{"compound": "a Si dangling bond (backed by three C) near the interface of SiO2 on the polar faces of 4H-SiC", "system": "0.8 Å into the 4H-SiC from interface 1, the Si face, (0001), of 4H-SiC against SiO2, total charge -1, reaction: Si-H + H in a bond of the channel → bare Si + H2", "method": "HSE06 + transition-state theory with a kT/h prefactor", "remark": "one path at one site in one model; the bonds that change differ from those named; an end point may not be fully relaxed; more than one step, with one saddle converged; the reactants have a lower arrangement; this method missed its lab check", "common logarithm of the forward rate coefficient in s⁻¹, with zero-point correction, at 125 °C": 10.5, "common logarithm of the forward rate coefficient in s⁻¹, with zero-point correction, at 400 °C": 11.7}
{"compound": "a Si dangling bond (backed by three O) near the interface of nitrided SiO2 on Si(110)", "system": "6.1 Å into the amorphous SiO2 from interface 1, total charge 0, reaction: Si• + H2 → Si-H + H", "method": "HISS + transition-state theory with a kT/h prefactor", "remark": "one path at one site in one model; the same calculation in HSE06 missed its lab check", "common logarithm of the forward rate coefficient in s⁻¹, with zero-point correction, at 125 °C": 8.4, "common logarithm of the forward rate coefficient in s⁻¹, with zero-point correction, at 400 °C": 10.5, "common logarithm of the zero-point-corrected back-reaction rate in s⁻¹ at 125 °C": 11.0, "common logarithm of the zero-point-corrected back-reaction rate in s⁻¹ at 400 °C": 12.0}
{"compound": "Si dangling bond back-bonded to three O atoms near the interface of SiO₂ on Si₀.₇₅Ge₀.₂₅(001) strained to Si", "system": "3.6 Å into the amorphous SiO2 from interface 2, total charge 0, reaction: Si-H → bare Si + H on a nearby anion", "method": "RPBE + transition-state theory with a kT/h prefactor", "remark": "one path at one site in one model; the same calculation in HSE06 missed its lab check", "common logarithm of the forward rate coefficient in s⁻¹, with zero-point correction, at 125 °C": -30.0, "common logarithm of the forward rate coefficient in s⁻¹, with zero-point correction, at 400 °C": -12.2, "common logarithm of the zero-point-corrected back-reaction rate in s⁻¹ at 125 °C": -0.2, "common logarithm of the zero-point-corrected back-reaction rate in s⁻¹ at 400 °C": 5.4}
{"compound": "regular network Si-O bond near the interface of a-InGaZnO₄ with an a-SiO₂ overlayer", "system": "0.4 Å into the amorphous InGaZnO4 from interface 1, total charge 0, reaction: Si-O + H2 → Si-H + H-O", "method": "r²SCAN+rVV10 + transition-state theory with a kT/h prefactor", "remark": "one path at one site in one model; not checked against measurements", "common logarithm of the forward rate coefficient in s⁻¹, with zero-point correction, at 125 °C": -8.9, "common logarithm of the forward rate coefficient in s⁻¹, with zero-point correction, at 400 °C": 0.2, "common logarithm of the zero-point-corrected back-reaction rate in s⁻¹ at 125 °C": -8.6, "common logarithm of the zero-point-corrected back-reaction rate in s⁻¹ at 400 °C": 0.4}
{"compound": "O vacancy near the interface of HfO₂/SiO₂ on Si(001)", "system": "0.4 Å into the amorphous SiO2 from interface 3, the second interface of SiO2 with HfO2, total charge +1, reaction: H in the O vacancy → the vacancy + H on a nearby anion", "method": "HISS + transition-state theory with a kT/h prefactor", "remark": "one path at one site in one model; not checked against measurements", "common logarithm of the forward rate coefficient in s⁻¹, with zero-point correction, at 125 °C": -14.2, "common logarithm of the forward rate coefficient in s⁻¹, with zero-point correction, at 400 °C": -2.9, "common logarithm of the zero-point-corrected back-reaction rate in s⁻¹ at 125 °C": 1.7, "common logarithm of the zero-point-corrected back-reaction rate in s⁻¹ at 400 °C": 6.5}